Calculated properties

formula & symmetry & functional & remark & result \\
\hline
In5P2Sb3 & I-4m2 & PET-MAD-S 1.6 (machine-learned potential) & - & C44 30.95 GPa; Voigt-Reuss-Hill Poisson ratio ν_VRH 0.299; Vickers hardness (empirical model) 3.514 GPa; aggregate compressional wave velocity VP 3.893 km s⁻¹; polycrystalline shear wave velocity 2.083 km s⁻¹; Debye temperature derived from elastic moduli 220.5 K \\
Cs2KBr3 & P-3m1 & PET-MAD-S 1.6 (machine-learned potential) & - & C44 10.51 GPa; Voigt-Reuss-Hill Poisson ratio ν_VRH 0.273; aggregate compressional wave velocity VP 2.434 km s⁻¹; polycrystalline shear wave velocity 1.360 km s⁻¹; Debye temperature derived from elastic moduli 127.5 K \\
K5NaO2Po & P4/mmm, #123 & PET-MAD-S 1.6 (machine-learned potential) & - & C44 6.97 GPa; Voigt-Reuss-Hill Poisson ratio ν_VRH 0.298; aggregate compressional wave velocity VP 3.498 km s⁻¹; polycrystalline shear wave velocity 1.876 km s⁻¹; Debye temperature derived from elastic moduli 197.4 K \\
Ca3SeC3 & P-6m2, #187 & PET-MAD-S 1.6+D3(BJ) (machine-learned potential) & - & C44 37.75 GPa; Voigt-Reuss-Hill Poisson ratio ν_VRH 0.258; aggregate compressional wave velocity VP 6.173 km s⁻¹; polycrystalline shear wave velocity 3.526 km s⁻¹; Debye temperature derived from elastic moduli 439.8 K \\
lithium copper scandium selenide LiCuSc2Se4 & I-42m, #121 & PET-OMat-S (machine-learned potential) & - & C44 12.44 GPa; Voigt-Reuss-Hill Poisson ratio ν_VRH 0.392; aggregate compressional wave velocity VP 3.854 km s⁻¹; polycrystalline shear wave velocity 1.625 km s⁻¹; Debye temperature derived from elastic moduli 185.6 K \\
K2CsOBr & P4/mmm & MACE-MPA-0 (machine-learned potential) & - & C44 8.97 GPa; Voigt-Reuss-Hill Poisson ratio ν_VRH 0.259; aggregate compressional wave velocity VP 3.385 km s⁻¹; polycrystalline shear wave velocity 1.930 km s⁻¹; Debye temperature derived from elastic moduli 198.9 K \\
ordered Cd0.8Mg0.2Se & R-3m, #166 & SevenNet-l3i5 (machine-learned potential) & - & C44 26.99 GPa; Voigt-Reuss-Hill Poisson ratio ν_VRH 0.312; aggregate compressional wave velocity VP 4.029 km s⁻¹; polycrystalline shear wave velocity 2.107 km s⁻¹; Debye temperature derived from elastic moduli 245.9 K \\
barium lanthanum copper arsenide BaLaCu2As2 & P-3m1, #164 & PET-OMat-S (machine-learned potential) & - & C44 35.48 GPa; Voigt-Reuss-Hill Poisson ratio ν_VRH 0.248; aggregate compressional wave velocity VP 4.193 km s⁻¹; polycrystalline shear wave velocity 2.426 km s⁻¹; Debye temperature derived from elastic moduli 279.6 K \\
InB5Sb6 & P3m1, #156 & PET-OMAD-S (machine-learned potential) & - & C44 8.57 GPa; Voigt-Reuss-Hill Poisson ratio ν_VRH 0.353 \\
Zn4GeSe5 & I4 & PET-OMAD-S (machine-learned potential) & - & C44 21.60 GPa; Voigt-Reuss-Hill Poisson ratio ν_VRH 0.285; aggregate compressional wave velocity VP 4.059 km s⁻¹; polycrystalline shear wave velocity 2.227 km s⁻¹; Debye temperature derived from elastic moduli 272.1 K \\
titanium vanadium carbide TiV2C2 & R-3m, #166 & PET-MAD-S 1.6 (machine-learned potential) & - & C44 95.03 GPa; Voigt-Reuss-Hill Poisson ratio ν_VRH 0.234; aggregate compressional wave velocity VP 8.113 km s⁻¹; polycrystalline shear wave velocity 4.784 km s⁻¹; Debye temperature derived from elastic moduli 719.7 K \\
Cd3Zn2Se2Te3 & R3m, #160 & Stillinger-Weber (force field) & - & C44 22.07 GPa; Voigt-Reuss-Hill Poisson ratio ν_VRH 0.296; aggregate compressional wave velocity VP 3.789 km s⁻¹; polycrystalline shear wave velocity 2.040 km s⁻¹; Debye temperature derived from elastic moduli 220.3 K \\
RbMoSO6 & P312 & DFT-PBEsol & doubtful & C44 13.59 GPa; Voigt-Reuss-Hill Poisson ratio ν_VRH 0.325; aggregate compressional wave velocity VP 5.121 km s⁻¹; polycrystalline shear wave velocity 2.609 km s⁻¹; Debye temperature derived from elastic moduli 356.2 K \\
GaNbF6 & Fm-3m & DFT-PBEsol & - & C44 0.74 GPa; Voigt-Reuss-Hill Poisson ratio ν_VRH 0.406 \\
BeMgSnSiP4 & I-4, #82 & PET-MAD-S 1.6 (machine-learned potential) & - & C44 49.27 GPa; Voigt-Reuss-Hill Poisson ratio ν_VRH 0.269; aggregate compressional wave velocity VP 6.392 km s⁻¹; polycrystalline shear wave velocity 3.592 km s⁻¹; Debye temperature derived from elastic moduli 434.0 K \\
scandium silver silicide Sc2AgSi2 & P4/mbm, #127 & PET-OMAD-S (machine-learned potential) & - & C44 88.02 GPa; Voigt-Reuss-Hill Poisson ratio ν_VRH 0.209; aggregate compressional wave velocity VP 6.218 km s⁻¹; polycrystalline shear wave velocity 3.769 km s⁻¹; Debye temperature derived from elastic moduli 480.2 K \\
Rh3P3I5Br & P31m, #157 & PET-MAD-S 1.6+D3(BJ) (machine-learned potential) & - & C44 8.02 GPa; Voigt-Reuss-Hill Poisson ratio ν_VRH 0.306 \\
scandium molybdenum tin nitride ScMoSnN & P-6m2, #187 & SevenNet-0 (machine-learned potential) & - & C44 48.06 GPa; Voigt-Reuss-Hill Poisson ratio ν_VRH 0.375; aggregate compressional wave velocity VP 5.759 km s⁻¹; polycrystalline shear wave velocity 2.573 km s⁻¹; Debye temperature derived from elastic moduli 347.1 K \\
Zn3STe2 & P3m1, #156 & PET-OMat-S (machine-learned potential) & - & C44 20.73 GPa; Voigt-Reuss-Hill Poisson ratio ν_VRH 0.288; aggregate compressional wave velocity VP 3.965 km s⁻¹; polycrystalline shear wave velocity 2.165 km s⁻¹; Debye temperature derived from elastic moduli 241.6 K \\
W2Al & P-3m1 & EAM (force field) & - & C44 58.62 GPa; Voigt-Reuss-Hill Poisson ratio ν_VRH 0.341; aggregate compressional wave velocity VP 4.878 km s⁻¹; polycrystalline shear wave velocity 2.395 km s⁻¹; Debye temperature derived from elastic moduli 311.0 K \\
BaZnGa3 intermetallic & I-4m2, #119 & PET-MAD-S 1.6 (machine-learned potential) & - & C44 42.94 GPa; Voigt-Reuss-Hill Poisson ratio ν_VRH 0.218; aggregate compressional wave velocity VP 3.904 km s⁻¹; polycrystalline shear wave velocity 2.343 km s⁻¹; Debye temperature derived from elastic moduli 275.6 K \\
MgZnSi2Sb4 & I-4, #82 & PET-MAD-S 1.6 (machine-learned potential) & - & C44 33.73 GPa; Voigt-Reuss-Hill Poisson ratio ν_VRH 0.276; aggregate compressional wave velocity VP 4.326 km s⁻¹; polycrystalline shear wave velocity 2.406 km s⁻¹; Debye temperature derived from elastic moduli 260.3 K \\
HfNb5N6 & P-6m2 & MACE-MPA-0 (machine-learned potential) & - & C44 181.4 GPa; Voigt-Reuss-Hill Poisson ratio ν_VRH 0.276; aggregate compressional wave velocity VP 7.977 km s⁻¹; polycrystalline shear wave velocity 4.438 km s⁻¹; Debye temperature derived from elastic moduli 662.5 K \\
Zr3C2P & P6_3/mmc, #194 & PET-MAD-S 1.6 (machine-learned potential) & - & C44 150.6 GPa; Voigt-Reuss-Hill Poisson ratio ν_VRH 0.206; aggregate compressional wave velocity VP 7.495 km s⁻¹; polycrystalline shear wave velocity 4.563 km s⁻¹; Debye temperature derived from elastic moduli 610.4 K \\
strontium scandium niobium oxide Sr2ScNbO6 & Fm-3m, #225 & vdW-DF2 & - & C44 80.44 GPa; Voigt-Reuss-Hill Poisson ratio ν_VRH 0.246; aggregate compressional wave velocity VP 7.357 km s⁻¹; polycrystalline shear wave velocity 4.270 km s⁻¹; Debye temperature derived from elastic moduli 584.3 K \\
Ta2Mo3Ni & R-3m & EAM (force field) & doubtful: it relaxed to a cell whose proportions differ from the given one's by over 8% & C44 69.42 GPa; frequency of the highest optical mode at Γ in the computed cell 345.2 cm-1; Voigt-Reuss-Hill Poisson ratio ν_VRH 0.338; aggregate compressional wave velocity VP 4.876 km s⁻¹; polycrystalline shear wave velocity 2.413 km s⁻¹; Debye temperature derived from elastic moduli 317.4 K \\
Rb4TeHI & I4mm & PET-MAD-S 1.6+D3(BJ) (machine-learned potential) & - & C44 6.25 GPa; frequency of the highest optical mode at Γ in the computed cell 636.5 cm-1; Voigt-Reuss-Hill Poisson ratio ν_VRH 0.262; aggregate compressional wave velocity VP 2.537 km s⁻¹; polycrystalline shear wave velocity 1.440 km s⁻¹; Debye temperature derived from elastic moduli 140.1 K \\
nickel indium antimonide Ni2In2Sb & P-3m1, #164 & DFT-HSE06 & - & C44 34.13 GPa; Voigt-Reuss-Hill Poisson ratio ν_VRH 0.363; aggregate compressional wave velocity VP 4.039 km s⁻¹; polycrystalline shear wave velocity 1.871 km s⁻¹; Debye temperature derived from elastic moduli 239.7 K \\
titanium niobium aluminum carbide Ti5NbAl2C4 & P3m1, #156 & SevenNet-l3i5 (machine-learned potential) & - & C44 73.63 GPa; Voigt-Reuss-Hill Poisson ratio ν_VRH 0.278; aggregate compressional wave velocity VP 7.818 km s⁻¹; polycrystalline shear wave velocity 4.336 km s⁻¹; Debye temperature derived from elastic moduli 612.7 K \\
Ti2GeN & R-3m & PET-OMAD-S (machine-learned potential) & - & C44 26.03 GPa; Voigt-Reuss-Hill Poisson ratio ν_VRH 0.373; aggregate compressional wave velocity VP 6.080 km s⁻¹; polycrystalline shear wave velocity 2.737 km s⁻¹; Debye temperature derived from elastic moduli 394.2 K \\
Zn2In3GaO8 & R-3m & PET-OMAD-S (machine-learned potential) & - & C44 59.49 GPa; Voigt-Reuss-Hill Poisson ratio ν_VRH 0.319; aggregate compressional wave velocity VP 6.004 km s⁻¹; polycrystalline shear wave velocity 3.095 km s⁻¹; Debye temperature derived from elastic moduli 448.9 K \\
HfTiRh6 & P4/mmm & PET-OMat-S (machine-learned potential) & - & C44 151.6 GPa; Voigt-Reuss-Hill Poisson ratio ν_VRH 0.278; aggregate compressional wave velocity VP 5.601 km s⁻¹; polycrystalline shear wave velocity 3.105 km s⁻¹; Debye temperature derived from elastic moduli 419.6 K \\